Computed values

| formula | space group | case | theory | result |
|---|---|---|---|---|
| Ta2FeSi2 | P4/mbm | - | PET-OMat-S (machine-learned potential) | E_form -0.5 eV atom⁻¹ |
| ordered W₀.₅Mo₀.₅Se₀.₂₅Te₁.₇₅ | No. 156 | under uniaxial strain of +2% in the [11̄00] direction, other dimensions fixed | r²SCAN+rVV10 | average nearest-neighbour interatomic distance 2.699 angstrom; min. Se–1NN distance 2.576 angstrom; longest Se–neighbour distance in the first coordination sphere 2.592 angstrom |
| indium vanadate-V | - | +2% (100) biaxial strain | GGA-PBEsol | theoretical lowest direct bandgap 1.531 eV |
| PdPtB | No. 43 | - | GGA-PBEsol | E_form -0.3 eV atom⁻¹ |